Simulation summary

According to r2SCAN, tetragonal Mo₅V₄Ta (space group P4/mmm, tetragonal) has an EFG V_zz (Ta) of 2.53 ×10²¹ V/m², an EFG asymmetry (Ta) of 0.00, an unsigned quadrupole coupling constant (QCC) of Ta of 194 MHz and a max. NQR freq. (Ta) of 41.6 MHz.

At the r2SCAN level, tetragonal GaRhHf₄ (space group I422, tetragonal) shows an EFG V_zz (Hf) of 12.9 ×10²¹ V/m², an EFG asymmetry (Hf) of 0.62, an unsigned quadrupole coupling constant (QCC) of Hf of 1051 MHz, a max. NQR freq. (Hf) of 216 MHz, an EFG V_zz (Rh) of -2.69 ×10²¹ V/m² and an EFG asymmetry (Rh) of 0.00.

At the r2SCAN level, Cu6GeSi (space group P4/mmm) shows an EFG V_zz (Ge) of 0.85 ×10²¹ V/m², an EFG asymmetry (Ge) of 0.00, an unsigned quadrupole coupling constant (QCC) of Ge of 4.03 MHz, a max. NQR freq. (Ge) of 0.672 MHz, an EFG V_zz (Si) of -0.41 ×10²¹ V/m² and an EFG asymmetry (Si) of 0.00.

At the r2SCAN level, tetragonal Al₂Ni₄TiHf (space group P4/mmm, tetragonal) shows an EFG V_zz (Hf) of -2.36 ×10²¹ V/m², an EFG asymmetry (Hf) of 0.00, an unsigned quadrupole coupling constant (QCC) of Hf of 192 MHz, a max. NQR freq. (Hf) of 41.2 MHz, an EFG V_zz (Ti) of 0.86 ×10²¹ V/m² and an EFG asymmetry (Ti) of 0.00.

At the r2SCAN+U level, orthorhombic Pu₂CsF₇ (space group Cmmm, orthorhombic) shows an EFG V_zz (Cs) of -7.73 ×10²¹ V/m², an EFG asymmetry (Cs) of 0.71, an unsigned quadrupole coupling constant (QCC) of Cs of 0.641 MHz and a max. NQR freq. (Cs) of 0.130 MHz.

At the r2SCAN+rVV10 level, cubic Cs₂NaCmBr₆ (space group Fm3̄m, cubic) shows an EFG V_zz (Cs) of 0.00 ×10²¹ V/m², an EFG V_zz (Na) of 0.00 ×10²¹ V/m², a principal EFG component V_zz at the Cm nucleus of 0.00 ×10²¹ V/m², an EFG V_zz (Br) of 6.66 ×10²¹ V/m², an EFG asymmetry (Br) of 0.00 and an unsigned quadrupole coupling constant (QCC) of Br of 49.7 MHz.

According to r2SCAN, V4GeC2 (space group R-3m) has an EFG V_zz (Ge) of -20.3 ×10²¹ V/m², an EFG asymmetry (Ge) of 0.00, an unsigned quadrupole coupling constant (QCC) of Ge of 96.4 MHz, a max. NQR freq. (Ge) of 16.1 MHz, an EFG V_zz (C) of 0.07 ×10²¹ V/m² and an EFG asymmetry (C) of 0.00.

At the r2SCAN level, orthorhombic Sn₃Rh₂NiScLa₂ (space group Amm2, orthorhombic) shows an EFG V_zz (La) of 7.75 ×10²¹ V/m², an EFG asymmetry (La) of 0.96, an unsigned quadrupole coupling constant (QCC) of La of 38.6 MHz, a max. NQR freq. (La) of 7.46 MHz, an EFG V_zz (Sc) of 1.48 ×10²¹ V/m² and an EFG asymmetry (Sc) of 0.39.